Computed values

1. tetragonal RbVTeO6 [P41]: DFT-r2SCAN high-frequency dielectric constant 4.68, wavenumber of the softest optical phonon 43 1/cm, maximum phonon frequency ω_max at Γ (with NAC) 919 1/cm, maximum principal refractive index n_max 2.19, largest principal Born effective charge of V 8.24 e
2. hexagonal NaPF6 [P6322]: DFT-PBEsol high-frequency dielectric constant 1.62, wavenumber of the lowest optical phonon at the Γ point 22 1/cm, maximum phonon frequency ω_max at Γ (with NAC) 886 1/cm
3. monoclinic NaMoO3F [C2/m]: DFT-HSE06 high-frequency dielectric constant 2.75, wavenumber of the lowest optical phonon at the Γ point 69 1/cm, maximum phonon frequency ω_max at Γ (with NAC) 1066 1/cm
4. monoclinic TaO2(CNO) [C2/m]: DFT-r2SCAN high-frequency dielectric constant 4.25
5. trigonal SrLa4Ti4O15 [P321]: DFT-PBEsol high-frequency dielectric constant 6.19, wavenumber of the lowest optical phonon at the Γ point 42 1/cm, maximum phonon frequency ω_max at Γ (with NAC) 787 1/cm, mean polar phonon frequency 108 1/cm
6. cubic AgScS2 [Fd-3m]: DFT-r2SCAN high-frequency dielectric constant 8.16
7. tetragonal HgGeTe5 [I-4]: DFT-r2SCAN high-frequency dielectric constant 16.80
8. cubic K2LiAlF6 [Fm-3m]: DFT-r2SCAN high-frequency dielectric constant 2.04
9. CdI2-type GeI2 [P-3m1]: DFT-r2SCAN high-frequency dielectric constant 7.35
10. Cs2NaLuF6 [Fm-3m]: DFT-r2SCAN high-frequency dielectric constant 2.25, wavenumber of the lowest optical phonon at the Γ point 73 1/cm, maximum phonon frequency ω_max at Γ (with NAC) 479 1/cm
11. monoclinic AlC2O3 [C2/m]: DFT-r2SCAN high-frequency dielectric constant 3.04
12. monoclinic Te3O8 [C2]: DFT-r2SCAN high-frequency dielectric constant 4.32
13. Cs2SnF6 [P-3m1]: DFT-HSE06 high-frequency dielectric constant 2.10, wavenumber of the lowest optical phonon at the Γ point 47 1/cm, maximum phonon frequency ω_max at Γ (with NAC) 575 1/cm
14. NaAgAs2S4 [C2]: DFT-r2SCAN high-frequency dielectric constant 9.12, wavenumber of the lowest optical phonon at the Γ point -11 1/cm, maximum phonon frequency ω_max at Γ (with NAC) 381 1/cm
15. triclinic Hg2WTe2O8 [P-1]: DFT-r2SCAN high-frequency dielectric constant 4.18, wavenumber of the lowest optical phonon at the Γ point 25 1/cm, maximum phonon frequency ω_max at Γ (with NAC) 953 1/cm
16. tetragonal SnClF [P4/nmm]: DFT-r2SCAN high-frequency dielectric constant 5.05
17. CsSrAsO4 [Cmcm]: DFT-r2SCAN high-frequency dielectric constant 2.91, wavenumber of the lowest optical phonon at the Γ point 19 1/cm, maximum phonon frequency ω_max at Γ (with NAC) 881 1/cm
18. tetragonal NaAlSiS4 [I-4]: DFT-r2SCAN high-frequency dielectric constant 3.65, wavenumber of the lowest optical phonon at the Γ point 107 1/cm, maximum phonon frequency ω_max at Γ (with NAC) 604 1/cm, mean polar phonon frequency 231 1/cm
19. monoclinic AlVO4 [P2/c]: DFT-r2SCAN high-frequency dielectric constant 6.28
20. BiSbTeS2 [R-3m]: DFT-r2SCAN high-frequency dielectric constant 16.88
21. trigonal BaMg2Sb2 [P-3m1]: DFT-r2SCAN high-frequency dielectric constant 8.75, wavenumber of the lowest optical phonon at the Γ point 72 1/cm, maximum phonon frequency ω_max at Γ (with NAC) 263 1/cm, mean polar phonon frequency 113 1/cm
22. orthorhombic KSc2F7 [Cmmm]: DFT-r2SCAN high-frequency dielectric constant 2.29, wavenumber of the softest optical phonon 84 1/cm, maximum phonon frequency ω_max at Γ (with NAC) 651 1/cm, maximum principal refractive index n_max 1.53, largest principal Born effective charge of Sc 3.89 e
23. orthorhombic Nd14Ti15O39S12 [Pmm2]: DFT-r2SCAN high-frequency dielectric constant 5.91, wavenumber of the softest optical phonon 30 1/cm, maximum phonon frequency ω_max at Γ (with NAC) 1036 1/cm, maximum principal refractive index n_max 2.45, largest principal Born effective charge of Ti 7.09 e
24. rhombohedral CdCl2 [R-3m]: DFT-r2SCAN high-frequency dielectric constant 3.23